According to PET-MAD (a learned potential, unrelaxed), a substitutional arsenic impurity at the Si0.5Ge0.5/amorphous Ti0.33(Si,Ge)0.67 junction (sample 4, atomic plane 1, germanium site 4, adjacent to 2 titanium, 1 germanium and 2 silicon atoms) has a ΔE_seg (bulk reference) of -0.525 eV.
At the r2SCAN (VASP, relaxed, force limit: 0.02, k points: 4, spin orbit: False) level, the Sb-doped a-Ni0.50Si0.50/Si contact (sample 3, dopant on Si site 1 in plane 3, with 4 Si neighbors) shows a ΔE_seg (bulk reference) of -0.579 eV, an n-SBH change of -0.801 eV and a volume increase due to the dopant of 7.31 Å³.
At the r2SCAN (VASP, relaxed) level, the Se-doped a-Ni0.50Si0.50/Si contact (sample 3, dopant on Si site 1 in plane 1, with 4 Si neighbors) shows a ΔE_seg (bulk reference) of -1.52 eV, an n-SBH change of -0.633 eV and a volume increase due to the dopant of 5.57 Å³.
At the PET-MAD (a learned potential, unrelaxed) level, sample 2 of the contact of amorphous Ti0.33(Si,Ge)0.67 on Si0.5Ge0.5 with Ge replaced by P at plane 4, site 4 (1 Ge and 3 Si neighbours) shows a ΔE_seg (bulk reference) of -0.00184 eV.
At the PET-MAD (a learned potential, unrelaxed) level, B for Ge in plane 3 (site 3, with 2 Ge and 2 Si as neighbours) at a contact of amorphous Ti0.50(Si,Ge)0.50 on Si0.5Ge0.5, sample 1 shows a ΔE_seg (bulk reference) of -0.0115 eV.
According to PET-MAD (a learned potential, unrelaxed), Se_Si in the film at the a-Ti0.50Si0.50/Si interface (wide sample 1, site 8, coordination: 6 Ti, 2 Si) has a ΔE_seg (bulk reference) of -1.44 eV.
According to r2SCAN (VASP, relaxed), Ga substituting for Ge in the amorphous layer at the Ti0.50(Si,Ge)0.50/Si0.5Ge0.5 interface (site 11, coordinated by 5 Ti, 2 Ge and 1 Si, sample 11) has a ΔE_seg (bulk reference) of -0.51 eV, an n-SBH change of -0.00594 eV and a volume increase due to the dopant of -2.70 Å³.
According to PET-MAD (a learned potential, unrelaxed), Se_Si on the film side of the a-Ti0.50(Si,Ge)0.50/Si0.5Ge0.5 contact (wide sample 10, site 36, neighbors: 5 Ti + 2 Ge + 1 Si) has a ΔE_seg (bulk reference) of -1.39 eV.